M'-YTaO4 (P2/c), neutral O vacancy | DFT (r2SCAN) | change in net magnetic moment per vacancy 0.00 μ_B